Computed values

At the GGA-PBEsol level, Sb substituting for Sn (site 2 of 3) in CaPd6Sn6 (space group C2/m) (1 in 12) shows a substitution energy of 0.3 eV.